Simulation summary

We ran DFT-r2SCAN on ordered Hf0.75Zr2.25O in R32, rhombohedral and found that its shear modulus G is 71 GPa and its Young's modulus (Y) is 182 GPa.
When KNbN2 in P3121 is calculated with DFT-r2SCAN, the shear modulus G is 42 GPa and the Young's modulus (Y) is 107 GPa.
When Ni6Cd2TlSn2 in R-3m is calculated with DFT-r2SCAN, the shear modulus G is 49 GPa and the Young's modulus (Y) is 128 GPa.
When BaLi4Sb2 in R-3m, rhombohedral is calculated with r²SCAN+rVV10, the shear modulus G is 26 GPa and the Young's modulus (Y) is 60 GPa.
When Bi17RhMg17LiNa18 in Pm, monoclinic is calculated with r²SCAN+rVV10, the shear modulus G is 14 GPa and the Young's modulus (Y) is 36 GPa.
We ran DFT-r2SCAN on Zn17Zr17TaN36 in Cm and found that its shear modulus G is 83 GPa and its Young's modulus (Y) is 217 GPa.
We ran r²SCAN+rVV10 on In4K5I9 in I4/mmm, tetragonal and found that its shear modulus G is 7 GPa and its Young's modulus (Y) is 17 GPa.
When V4Ag11O16 in P1, triclinic is calculated with r²SCAN+U, the shear modulus G is 13 GPa and the Young's modulus (Y) is 36 GPa.
When MoSeCl in F-43m, cubic is calculated with DFT-r2SCAN, the shear modulus G is 39 GPa and the Young's modulus (Y) is 97 GPa.
When ZnAl6As4Se4 in F-43m is calculated with r²SCAN+rVV10, the shear modulus G is 36 GPa and the Young's modulus (Y) is 92 GPa.
We ran r²SCAN+rVV10 on Cu3Ag3Cs2Ge8Si6S24 in R3, rhombohedral and found that its shear modulus G is 21 GPa and its Young's modulus (Y) is 55 GPa.
When Zr4AsN3 in P6_3/mmc, hexagonal is calculated with DFT-r2SCAN, the shear modulus G is 132 GPa and the Young's modulus (Y) is 329 GPa.
We ran r²SCAN+rVV10 on NaSi in C2/c and found that its shear modulus G is 13 GPa and its Young's modulus (Y) is 32 GPa.
When Ni4SmP2 in Pnnm, orthorhombic is calculated with DFT (LDA), the shear modulus G is 90 GPa and the Young's modulus (Y) is 233 GPa.
We ran r²SCAN+rVV10 on Nb2MnK4Te8 in P-1, triclinic and found that its shear modulus G is 5 GPa and its Young's modulus (Y) is 14 GPa.
We ran r²SCAN+rVV10 on In4Ni3Cs in R-3m, rhombohedral and found that its shear modulus G is 24 GPa and its Young's modulus (Y) is 58 GPa.
We ran DFT-r2SCAN on Ta2Sc4C5 in C2/m, monoclinic and found that its shear modulus G is 135 GPa and its Young's modulus (Y) is 323 GPa.
We ran r²SCAN+rVV10 on TlSe-type thallium indium selenide and found that its shear modulus G is 16 GPa and its Young's modulus (Y) is 42 GPa.
When Au3Cu3Cs2S4 in P-1, triclinic is calculated with r²SCAN+rVV10, the shear modulus G is 9 GPa and the Young's modulus (Y) is 24 GPa.
When Sc4RbAs3Te2 in R-3m, rhombohedral is calculated with DFT-r2SCAN, the shear modulus G is 37 GPa and the Young's modulus (Y) is 92 GPa.
We ran DFT-r2SCAN on Hf3NiPt2 in Cmcm and found that its shear modulus G is 52 GPa and its Young's modulus (Y) is 142 GPa.
When ordered In1.5Ga0.5Ge5N8 in P1, triclinic is calculated with DFT-r2SCAN, the shear modulus G is 88 GPa and the Young's modulus (Y) is 225 GPa.
When Ga4IrRbGe2 in P4/mmm, tetragonal is calculated with DFT-r2SCAN, the shear modulus G is 18 GPa and the Young's modulus (Y) is 49 GPa.
We ran DFT-r2SCAN on PrO4N in P-62c, hexagonal and found that its shear modulus G is 37 GPa and its Young's modulus (Y) is 98 GPa.
When Nb13Ag2S24 in P3m1, trigonal is calculated with DFT-r2SCAN, the shear modulus G is 25 GPa and the Young's modulus (Y) is 65 GPa.
We ran DFT-r2SCAN on IrZr8Ni3N8Se8 in R-3m, rhombohedral and found that its shear modulus G is 56 GPa and its Young's modulus (Y) is 147 GPa.
We ran r²SCAN+rVV10 on K12Hg2BiTe5 in R-3m and found that its shear modulus G is 6 GPa and its Young's modulus (Y) is 16 GPa.
When stannite-type CZSiS is calculated with DFT-r2SCAN, the shear modulus G is 39 GPa and the Young's modulus (Y) is 101 GPa.
We ran DFT (LDA) on In2Ni3Sb in Immm, orthorhombic and found that its shear modulus G is 57 GPa and its Young's modulus (Y) is 151 GPa.
When CdLi2As4O12 in R-3, rhombohedral is calculated with r²SCAN+rVV10, the shear modulus G is 56 GPa and the Young's modulus (Y) is 147 GPa.
We ran r²SCAN+rVV10 on Na2LiCuMg2Te4 in C2/m and found that its shear modulus G is 17 GPa and its Young's modulus (Y) is 43 GPa.
We ran DFT-r2SCAN on Re5W3Zr4 in Amm2, orthorhombic and found that its shear modulus G is 75 GPa and its Young's modulus (Y) is 204 GPa.